Calculated properties

At the ωB97M(2)//PBE0-D3(BJ) level, the gas-phase reaction TiCl3(NEtMe) → TiCl2(NEtMe) + Cl shows a bond dissociation enthalpy at 298 K of 411.3 kJ/mol.

According to RPBE ΔSCF on r2SCAN+rVV10 geometries, a surface Ta atom (bonded to 5 N, and to O of the adsorbate; 0.7 Å below the adsorbate-free surface's top heavy atom; one of 2 alike) beside intact adsorbed hexafluoroacetylacetone (enol) on distorted form of the adsorbate-free c-TaN(100) surface (surface concentration Γ = 0.65 nm⁻²) (remark: its lab check passed, but had no case like this; the thin slab distorts; the surface is metastable, as it has a lower form; the slab is probably too thin, so it may be 0.4 eV off; its calibration, in a metal, may not carry over) has a core-level Ta 4f7/2 binding energy (from the Fermi level, calibrated to one measured line) of 23.93 eV.

At the r2SCAN level, an O atom (bonded to 3 Ga; to 1 In and 2 Ga without the defect; 2.38 Å from the defect) at an O vacancy holding two H (charge +2; as one H on metal and a hydroxyl; the missing O was bonded to 4 Ga; nearest metals Ga at 1.8 Å, Ga at 2.0 Å, Ga at 2.2 Å, Ga at 2.2 Å and Ga at 3.3 Å) in amorphous In-Ga-O with In:Ga = 1:2 (remark: not checked against measurements; a learned potential made the glass; without the cell's charged background, about 0.2 eV higher per unit of positive charge; with the core hole its sign may differ) shows an initial-state O 1s binding-energy shift (relative to its element's mean in the defect-free film) of 0.25 eV and an initial-state O 1s binding-energy shift (relative to the same atom without the defect) of 0.21 eV.

At the r2SCAN+rVV10 level, Pca2₁ ZrO2 with 3.12% Ca on cation sites, compensated by vacancies on 1.56% of O sites (zero stress, one Zr31CaO63 special quasirandom structure (SQS)) (remark: not checked against measurements) shows a lattice constant a of 5.273 Å, a lattice constant b of 5.065 Å and a lattice constant c of 5.103 Å.

According to r2SCAN+rVV10, CF2 adsorbed on chlorinated rutile TiO2(110), with 2.6 terminal Cl and 2.6 bridging Cl per nm² (coverage 0.87 per nm², intact) (remark: the gap nearly closes, so it's sensitive to the cell and method; a bond of the surface opens) has a shortest bond from adsorbate C to surface O of 1.21 Å and a largest change in C-F bond length on adsorption of -0.027 Å.

According to HSE06 on r2SCAN+rVV10 geometries, monoclinic ZrO2 of space group P21/c doped with Al (12.5% of cation sites) and Ge (6.25% of cation sites), compensated by vacancies on 3.12% of O sites (zero stress, one Zr26Al4Ge2O62 special quasirandom structure (SQS)) (remark: not checked against measurements; the polar phase is strongly distorted) has a highest filled level relative to the polar Pca21 phase's (aligned at the anions) of 0.10 eV and a lowest empty level relative to the polar Pca21 phase's (aligned at the anions) of -0.13 eV.

At the scalar-relativistic ωB97M-V level, the W–Pt pair (neutral atoms, isolated) (lowest-energy state found, separate α and β spatial orbitals) (remark: unlike r2SCAN's) shows a net number of unpaired spins (0.6 Å apart) of 0.00 and a net number of unpaired spins (1.4 Å apart) of 2.

At the rev-vdW-DF2 level, H2O adsorbed on CH2CHCH2-precovered Mo(110) with 2.7 CH2CHCH2 per nm² (surface cell area 1.12 nm²) (remark: this method missed its lab check on clean surfaces) shows an adsorption energy (negative if bound) of -0.53 eV and a change in adsorption energy from the clean surface (positive if weaker) of 0.15 eV.

At the HSE06 on r2SCAN geometries level, a Zn atom (neighbours O at 1.89, 1.94, 1.95 and 1.96 Å; nearest metal Ga at 3.06 Å; 3.94 Å from the defect) at an O vacancy holding one H (charge 0; as H on metal; the missing O was bonded to 3 Ga; nearest metals Ga at 1.7 Å, Ga at 1.9 Å, Ga at 2.1 Å, Zn at 2.6 Å and Zn at 3.4 Å) in amorphous Ga-Zn-O with Ga:Zn = 1:2 (remark: a learned potential made the glass; it may ionize in a larger cell; this form is never the stable one in HSE06) shows a net s spin on the atom (in its PAW sphere) of 0.002 electrons, a net p spin on the atom (in its PAW sphere) of 0.002 electrons and a net d spin on the atom (in its PAW sphere) of 0.002 electrons.

At the PBE0-D3(BJ) level, the gas-phase reaction NbF5(OH2) → NbF5 + H2O (remark: not checked against measurements) shows a bond dissociation enthalpy at 298 K of 72.1 kJ/mol and a reaction entropy at 298 K and 1 bar of 128 J/(mol K).

At the r2SCAN level, a free-standing [100] nanowire (d = 0.65 nm) of Nb (No. 229) (6 atoms/cell) (remark: magnetic here, unlike the bulk, perhaps spuriously; functionals differ widely on its moments; its moments gain little, and may vanish with more k-points) shows a density of states at the Fermi level of 0.766 states/(eV atom).

At the HSE06-D3(BJ)//r2SCAN+rVV10 with a ωB97M-V cluster correction level, the etch step (*Si)SiBr3 + Br2(g) → *SiBr + SiBr4(g) (Br2 breaking the last Si-Si back bond) on mono-H-terminated Si(111), one H per top-layer Si (1.15 nm² surface cell) (remark: r2SCAN+rVV10 missed its lab check on barriers; a lower path may exist) shows an activation barrier (from the adsorbed state) of 1.95 eV, a transition-state energy (relative to the separated reactants) of 1.55 eV, a reverse barrier (from the adsorbed products) of 4.26 eV and an overall barrier (largest rise from any state to a later one, desorption included) of 1.95 eV.

At the r2SCAN level, an O atom (bonded to 3 In and 1 Ga; 3.85 Å from the defect) at an O vacancy holding two H (charge +2; as one H on metal and a hydroxyl; the missing O was bonded to 4 In; nearest metals In at 2.1 Å, In at 2.2 Å, In at 2.3 Å, In at 2.6 Å and In at 3.6 Å) in amorphous In-Ga-O with In:Ga = 2:1 (remark: not checked against measurements; a learned potential made the glass; without the cell's charged background, about 0.2 eV higher per unit of positive charge; with the core hole its sign may differ) shows an initial-state O 1s binding-energy shift (relative to its element's mean in the defect-free film) of 0.62 eV and an initial-state O 1s binding-energy shift (relative to the same atom without the defect) of 0.05 eV.

According to CCSD(T)//PBE0-D3(BJ), the gas-phase reaction Ge(NEt2)2 → GeH(NEt2) + EtN=CHMe (remark: not checked against measurements) has an activation enthalpy at 298 K (one step) of 135.7 kJ/mol.

According to scalar-relativistic Hartree-Fock, an isolated pair of neutral P and Ni atoms (lowest electronic state found, head-on collision, by centre-of-mass energy) (remark: not checked against measurements) has a distance of closest approach (at 3000 eV) of 0.3118 Å.

At the rev-vdW-DF2 level, CH2CH adsorbed on Si-terminated PtSi(011) (axes b < a < c) (remark: this method missed its lab check) shows a formation energy (against CH4(g) and H2(g)) of 1.62 eV.

According to LAK on r2SCAN geometries, an O atom (bonded to 3 In and 1 Ga at 1.84 to 2.39 Å) in amorphous mixed oxide of indium, gallium and zinc in the atomic proportions 4:2:3 (no defects, quench #1) (remark: such values missed their lab check; a learned potential made the glass) has a quadrupole coupling C_Q of ¹⁷O of -2.50 MHz.

According to HSE06 on r2SCAN geometries, an O atom (bonded to 3 In; 3.29 Å from the defect) at an O vacancy (charge 0; the missing O was bonded to 2 In and 1 Ga; nearest metals Ga at 1.7 Å, In at 1.9 Å, In at 2.0 Å, Ga at 3.7 Å and In at 3.7 Å) in amorphous In-Ga oxide (In:Ga = 1:1) (remark: such values missed their lab check; a learned potential made the glass; the structure isn't a minimum in HSE06) has a quadrupole coupling C_Q of ¹⁷O of 6.06 MHz.

According to r2SCAN+rVV10, HCl adsorbed on bare NiO(100) (coverage 0.73 per nm², reacted: split into Cl (on Ni) and H (on O), 1 Cl-H bond opened) (remark: no Hubbard U) has a net Bader charge on the adsorbate's original atoms of -0.08 e, a vacuum level shift on adsorption of 0.75 eV and a magnitude of the adsorbate's Hirshfeld spin moment of 0.06 μB.

At the binary-encounter-Bethe (BEB) theory on Hartree-Fock orbitals with an ωB97M-V threshold level, gaseous Hf(NMe2)2 (name: bis(dimethylamido)hafnium) (remark: not checked against measurements; Hartree-Fock's electronic state may differ from DFT's) shows a peak total electron-impact ionization cross section of 21.1 Å² and an electron energy at the peak of the ionization cross section of 68 eV.

At the r2SCAN level, antipolar orthorhombic (Pbca) Hf0.5Zr0.5O2 with Sm on 18.8% of the cation sites and compensating vacancies on 4.69% of the O sites (stress-free, one quasi-random Hf13Zr13Sm6O61 cell) (remark: not checked against measurements; the antipolar phase is strongly distorted) shows a shortest edge of the pseudocubic cell of 5.134 Å, a middle edge of the pseudocubic cell of 5.178 Å and a longest edge of the pseudocubic cell of 5.261 Å.

According to detailed balance with unit sticking on rev-vdW-DF2, AlH2(acac) adsorbed on Al-terminated θ-CuAl2(001) (acac: acetylacetonate) (remark: this method missed its lab check on binding energies; the surface itself rearranges) has a log10 of the desorption rate constant in s⁻¹ (200 °C) of -3.5, a log10 of the desorption rate constant in s⁻¹ (300 °C) of 0.6 and a log10 of the desorption rate constant in s⁻¹ (400 °C) of 3.4.

According to rev-vdW-DF2, SiF3N(CH3)2 on the Si-terminated (111) surface of C54-phase TiSi2 (remark: this method missed its lab check on binding energies) has a harmonic free energy of adsorption at 10 Pa (200 °C) of 0.77 eV, a harmonic free energy of adsorption at 10 Pa (300 °C) of 1.03 eV and a harmonic free energy of adsorption at 10 Pa (400 °C) of 1.28 eV.

According to r2SCAN+rVV10, one CH4 molecule in amorphous SiOCN with 11% H (modelled as Si40O40N18C10H14) (at one cell's bottleneck, in a ring of 9 Si, 2 C, 4 N and 3 O atoms, centred 1.66 Å from the nearest atom of the undisturbed glass, closest contact H to H 1.79 Å, at the transition state) (remark: the glass is a bond-switching model) has a Bader charge of the molecule of 0.01 e, a longest bond length in the molecule of 1.091 Å, a largest displacement of an atom of the glass of 1.50 Å and a strain energy of the glass of 0.73 eV.

At the r2SCAN+rVV10 level, the ligand transfer F* + Hhfac → hfac* + HF, which hands hfac to a top In atom (originally bonded to 3 O and 3 F) on fluorinated bixbyite In2O3(111), with 3.4 F per nm² (1.78 nm² cell) (remark: the ligand ends on another atom) shows a zero-point correction to the reaction energy (from the separated reactants to the separated products) of -0.10 eV.

At the r2SCAN+rVV10 level, one Co atom on free-standing graphene with a Stone-Wales defect (where it lands) (remark: this method missed its lab check) shows a distance from the sheet's mid-plane of 1.49 Å.

At the r2SCAN+rVV10 level, PH3 adsorption on TiN(111) carrying a complete O overlayer in the positions of the next N plane (undissociated, 1.08 molecules/nm²) (remark: an idealized termination) shows a shortest nonbonded distance from adsorbate P to surface Ti of 3.99 Å and a largest change in P-H bond length on adsorption of 0.001 Å.

At the PBEsol level, vacancy-mediated In diffusion on the B sublattice in c-BN (path: the lowest for long-range travel, charge -3) (remark: a rival form or path lies close; not checked against measurements) shows a migration volume (positive if pressure raises the barrier) of 0.3 Å³, a slope of the migration barrier with tensile biaxial strain in the (001) plane (minimum over orientations) of -134 meV/%, a slope of the migration barrier with tensile biaxial strain in the (001) plane (maximum over orientations) of 186 meV/%, a slope of the migration barrier with tensile strain under uniaxial stress along [110] (minimum over orientations) of -116 meV/% and a slope of the migration barrier with tensile strain under uniaxial stress along [110] (maximum over orientations) of 124 meV/%.

At the B3LYP-D4/C-PCM with 12 explicit outer waters level, aqueous C3H12N2²⁺ (singlet, protonated at amine N ×2; ligand, in any protonation state: 1,3-diaminopropane) (remark: a structure keeps a stray imaginary mode) shows a mean number of hydrogen bonds donated to the outer waters of 5.3 and a mean number of hydrogen bonds accepted from the outer waters of 0.0.

According to ωB97M-V, the gas-phase reaction NbEt5 → NbHEt4 + C2H4 (remark: not checked against measurements; the saddle lies below the separated products) has an activation enthalpy at 298 K (one step) of 99.2 kJ/mol, a Gibbs energy of activation at 298 K and 1 bar (one step) of 105 kJ/mol, a Gibbs energy of activation at 500 K and 1 bar (one step) of 108 kJ/mol, a Gibbs energy of activation at 700 K and 1 bar (one step) of 112 kJ/mol and an activation entropy at 298 K and 1 bar (one step) of -19 J/(mol K).

According to HSE06 on r2SCAN+rVV10 geometries, an anti-aligned HfS2 bilayer in the AbC AcB registry (anions in capital letters, lowest plane first, electric field D/ε0 applied along the stacking axis, positive bottom to top, atoms not allowed to move) (remark: not checked against measurements) has an out-of-plane electronic polarizability per area over ε0 (slope of the potential step against the field) of 9.19 Å.

At the r2SCAN level, tetragonal (P42/nmc) Hf0.5Zr0.5O2 with Ba on 3.12% of the cation sites and compensating vacancies on 1.56% of the O sites (clamped to the polar phase's (111) plane at -2% biaxial strain, in its own lowest orientation, one quasi-random Zr16Hf15BaO63 cell) (remark: not checked against measurements; the tetragonal cell is distorted, and is tetragonal only on average) shows a calculated band gap (counting any defect levels) of 4.5 eV.